Simulation summary

Q: What does GGA-PBE give for CdHgS2 (space group P-4m2) (-0.75% biaxial strain in the (001) plane)?
A: The lowest q = 0 optical phonon frequency ν_opt (minus sign if imaginary) is 34.95 cm⁻¹.

Q: What does PET-OMAD-S+D3(BJ) (machine-learned potential) give for GaAl6PAs6 (space group Imm2, #44)?
A: The lowest q = 0 optical phonon frequency ν_opt (minus sign if imaginary) is 50.72 cm⁻¹.

Q: What does PET-OMat-S (machine-learned potential) give for GaB5P3As3 (space group P3m1, #156)?
A: The lowest q = 0 optical phonon frequency ν_opt (minus sign if imaginary) is 59.53 cm⁻¹.

Q: What does GGA-PBE give for InAlO3 (space group P63/mmc, #194) (in the InGaO3 lattice)?
A: The lowest q = 0 optical phonon frequency ν_opt (minus sign if imaginary) is 85.50 cm⁻¹.